LaSe2 in P21/c | DFT (r2SCAN) | energy of formation -2.02 eV per atom
Au4Hg2MgPr2 in R-3m | DFT (r2SCAN) | energy of formation -0.65 eV per atom
Ca6N2SeSn in P4/mmm | DFT (r2SCAN) | energy of formation -1.25 eV per atom
fcc Ga, no spin | DFT (r2SCAN) | energy of formation 0.14 eV per atom
As4Bi2Cs3Rh6 in I4/mmm | DFT (r2SCAN) | energy of formation -0.59 eV per atom
As4La3Ni4O2 in I4/mmm | DFT (r2SCAN) | energy of formation -1.60 eV per atom
B2CoO6Sc in R-3 | r2SCAN+rVV10 | energy of formation -2.62 eV per atom
GaGeLi2 in Fm-3m | DFT (PBE) | energy of formation -0.26 eV per atom
FeGeTc2 in Fm-3m | DFT (PBE) | energy of formation -0.07 eV per atom
AgLiTe in P63mc | DFT (PBE) | energy of formation -0.52 eV per atom
HfZrS2 in P-6m2 | DFT (r2SCAN) | energy of formation -1.77 eV per atom
FO2RbSe in Cmc21 | DFT (r2SCAN) | energy of formation -1.65 eV per atom
SSeTa5 in I4mm | DFT (r2SCAN) | energy of formation -0.52 eV per atom
La2Mg3Zn in P63/mmc | DFT (r2SCAN) | energy of formation -0.17 eV per atom
AuBiPo2 in R-3m | r2SCAN+rVV10 | energy of formation -0.01 eV per atom
BrFSn in P4/nmm | DFT (r2SCAN) | energy of formation -1.58 eV per atom
Ba3OSi in Pnma | r2SCAN+rVV10 | energy of formation -1.45 eV per atom
As2AuI8Na in C2 | DFT (r2SCAN) | energy of formation -0.36 eV per atom
H2InZr2 in I4/mmm | DFT (r2SCAN) | energy of formation -0.52 eV per atom
BeO6Pb2Te in Fm-3m | DFT (r2SCAN) | energy of formation -1.35 eV per atom
BaLiLuO3 in Cmcm | r2SCAN+rVV10 | energy of formation -3.13 eV per atom
Hg2S3SeSr2 in Pm | hybrid DFT (HSE06) | energy of formation -1.26 eV per atom
ILuO3Zr in C2/m | optB86b-vdW | energy of formation -3.13 eV per atom
Au2BiCa2 in Cmmm | DFT (r2SCAN) | energy of formation -0.86 eV per atom